Computed values

CoPd5GeSi2 (Amm2) was studied in DFT (PBE), where its ρ equals 9.266 g cm⁻³, its mean nearest-neighbor separation equals 2.409 angstrom, its unit-cell parameter a equals 3.652 angstrom, its b equals 11.27 angstrom, its c equals 6.268 angstrom and its average of the 12 shortest interatomic distances from the Co site equals 2.677 angstrom.

Within PET-OMat-S (machine-learned potential), Ti5Co11 (P4mm) (+0.8% biaxial strain in the (100) plane) is found to have a total energy per atom referenced to zero strain of 0.823 meV/atom and a mean biaxial stress (tension positive) of 1.389 GPa.

Within DFT (r2SCAN), NiSi (Pmmn) is found to have a mean density of states in a window of roughly ±0.2 eV centred on EF of 0.267 states/eV per atom and a mean Fermi velocity ⟨vF⟩ of 5.847 10⁵ m/s.

Within DFT (PBEsol), Y4Sc2InGaN8 (Cm) (-3.6% biaxial strain in the (001) plane, other dimensions held) is found to have an electron effective mass m* of 0.26 m_0.

Within DFT (PBEsol), a 2D form of titanium bromide (TiBr2) (uniaxial Δa/a0 = +2.4% at fixed transverse dimensions, with a the shortest lattice vector) is found to have an IP of 4.3 eV.

Within DFT-LDA, AlBNAs (P-6m2) (+1% biaxial strain in the (0001) plane, other dimensions held) is found to have an electron effective mass m* of 0.25 m_0.

intermetallic Zn2Al5 (C2/m) was studied in MACE-MPA-0 (machine-learned potential), where its formation enthalpy equals 0.0 eV atom⁻¹.

CuZnTlSb2 (Pmmm) was studied in DFT (PBEsol) (remark: doubtful), where its D(EF) equals 0.494 states/eV per atom.